Computed values

compound & space group & system & functional & static k value \\
\hline
indium tungsten oxide (In$_{6}$WO$_{12}$) & R$\bar{3}$, rhombohedral & biaxial ε$_{∥}$ = +3%, (0001) plane & GGA-PBEsol & 70.9 \\